[HSE] wurtzite AlN (P63mc), vacancy of N, charge +2, spin 1/2, about C3v symmetry, nucleus: Al with 4 N at 1.87 to 1.92 Å, 2.97 Å from the atom with the most spin, mean of 6 alike (remark: rough, as it's sensitive to the k-mesh; the isotropic part lacks core polarization): ²⁷Al principal hyperfine constant A_ii (smallest in magnitude) = 6.66 MHz, ²⁷Al principal hyperfine constant A_ii (middle in magnitude) = 6.79 MHz, largest-magnitude principal value of the ²⁷Al hyperfine tensor = 8.25 MHz
[HSE] alpha-alumina (R-3c), carbon-for-oxygen substitution (C_{O}), charge +3, spin 1/2, about C1 symmetry, nucleus: Al with 5 O at 1.76 to 2.07 Å and 1 C at 2.16 Å, 2.16 Å from the atom with the most spin (remark: the isotropic part lacks core polarization): ²⁷Al principal hyperfine constant A_ii (smallest in magnitude) = 27.2 MHz, ²⁷Al principal hyperfine constant A_ii (middle in magnitude) = 27.8 MHz, largest-magnitude principal value of the ²⁷Al hyperfine tensor = 43.5 MHz